Calculated properties

amorphous gallium zinc oxide with an atomic Ga:Zn ratio of 5:1, Ga atom (bonded to 5 O; 2.89 Å from the defect) at an O vacancy with one H 2.9 Å away (charge -1; as H on metal; the missing O was bonded to 3 Ga; the metals nearest to the vacant site are Ga at 1.6 Å, Ga at 1.6 Å, Ga at 2.1 Å, Ga at 3.4 Å and Ga at 3.4 Å) | DFT-r2SCAN (remark: such values missed their lab check; a learned potential made the glass; metals trap two of the electrons) | quadrupole coupling C_Q of ⁷¹Ga -18.2 MHz | field-gradient asymmetry η 0.62
Ga2O3 with an amorphous structure, Ga atom (bonded to 5 O; 2.77 Å from the defect) at an O vacancy (charge +2; the missing O was bonded to 3 Ga; nearest metals Ga at 1.8 Å, Ga at 2.1 Å, Ga at 2.4 Å, Ga at 2.8 Å and Ga at 3.3 Å) | LAK on r2SCAN geometries (remark: such values missed their lab check; a learned potential made the glass; the structure isn't a minimum in HSE06; includes a lasting rearrangement of the glass) | quadrupole coupling C_Q of ⁷¹Ga 18.8 MHz